First-principles data

Crystal	Space group	Theory	Minimum optical phonon frequency ω_min at the Γ point (imaginary modes negative) [cm-1]
OsOI2	Immm	r2SCAN+D3(BJ)	62.94